{"compound": "Ba2ZrTiO6", "space_group": "Fm-3m, cubic", "system": "p-type conduction", "method": "r²SCAN + SOC", "S (600 K, doping 1e+18 cm⁻³) [uV/K]": 819, "S (600 K, doping 1e+19 cm⁻³) [uV/K]": 620, "S (600 K, doping 1e+20 cm⁻³) [uV/K]": 422, "S (600 K, doping 1e+21 cm⁻³) [uV/K]": 226}
{"compound": "NaYMgWO6", "space_group": "P2_1, monoclinic", "method": "r²SCAN", "elastic constant C46 [GPa]": -0.1}